| Crystal | Space group | Case | Functional | Remark | Result |
|---|---|---|---|---|---|
| MoS2 | - | recoiling S atom, 2H polytype, bonded to 3 Mo, 150-atom cell at 0 K, at r2SCAN+rVV10's lattice, kicked along [0.8 -1 0.2 -0.14], 60° from pointing at a bonded neighbour, on a line that passes 1.4 Å from the S atom 2.8 Å ahead, one trajectory after a recoil of 13.1 eV | RPBE on r2SCAN geometries | not checked against measurements | trajectory maximum of E_pot − E_pot(perfect crystal) 9.99 eV |
| InP (indium phosphide) | #216 | indium recoil atom, bonded to 4 P, 144-atom cell at 0 K, kicked along [-1 -0.72 0.65], 11° from pointing at a bonded neighbour, on a line that passes 0.5 Å from the P atom 2.5 Å ahead, one trajectory after a recoil of 17.2 eV | r2SCAN molecular dynamics | - | E_pot(t = 73.48 fs) − E_pot(perfect crystal) 9.91 eV; E_pot(t = 110.25 fs) − E_pot(perfect crystal) 11.42 eV; E_pot(t = 166.73 fs) − E_pot(perfect crystal) 12.65 eV; E_pot(t = 251.06 fs) − E_pot(perfect crystal) 13.41 eV; E_pot(t = 370.88 fs) − E_pot(perfect crystal) 11.31 eV; E_pot(t = 557.96 fs) − E_pot(perfect crystal) 10.15 eV |
| AlF3 (aluminum fluoride) | - | aluminum recoil atom, α-AlF3 structure, bonded to 6 F, 176-atom cell at 0 K, kicked about 3° off [0001], 52° from pointing at a bonded neighbour, on a line that passes 1.4 Å from the F atom 1.1 Å ahead, one trajectory after a recoil of 9.09 eV | RPBE on r2SCAN geometries | not checked against measurements | trajectory maximum of E_pot − E_pot(perfect crystal) 6.63 eV |